Calculated properties

InCuLiS₃ in No. 44, at 6 GPa
functional: DFT (PBE)
lattice constant a: 3.425 Å
lattice constant b: 4.417 Å
lattice constant c: 13.91 Å
density: 4.444 g/cm³
mean distance to the nearest neighbour: 2.350 Å
shortest distance from Cu to its first shell of neighbours: 2.214 Å